Calculated properties

AgCuPd2 [R-3m, rhombohedral] | DFT-r2SCAN | imaginary part of the interband dielectric function at 3 eV 9.7 | imaginary part of the interband dielectric function at 5 eV 5.3
MgGaAl [Pnma] | DFT-r2SCAN | imaginary part of the interband dielectric function at 0.5 eV 50 | imaginary part of the interband dielectric function at 0.75 eV 42 | imaginary part of the interband dielectric function at 1 eV 43 | imaginary part of the interband dielectric function at 1.25 eV 48 | imaginary part of the interband dielectric function at 1.5 eV 47 | imaginary part of the interband dielectric function at 2 eV 47